| Formula | Symmetry | Method | Reflectance (450 nm) [%] | Reflectance (550 nm) [%] | Reflectance (633 nm) [%] | Reflectance (650 nm) [%] |
|---|---|---|---|---|---|---|
| Mo3Pt2Rh2 | P-1, #2 | r²SCAN | 66 | 67 | 67 | 68 |
| Fe3InRh4 | P4/mmm, #123 | r²SCAN | 59 | 56 | 56 | 55 |
| La2Ag4Zn3In | P-4m2 | r²SCAN | 50 | 61 | 64 | 65 |
| Y6P3SeS2 | C2/m | r²SCAN | 23 | 14 | 4 | 6 |
| NbVW2 | Immm, #71 | r²SCAN | 55 | 57 | 60 | 61 |
| Rh4SnZn3 | P4/mmm, #123 | r²SCAN | 51 | 53 | 51 | 51 |
| CeK3Se6Sn2 | C2/m, #12 | r2SCAN+rVV10 | 29 | 23 | 25 | 24 |
| Al12GaY4 | Im-3m, #229 | r²SCAN | 64 | 71 | 71 | 70 |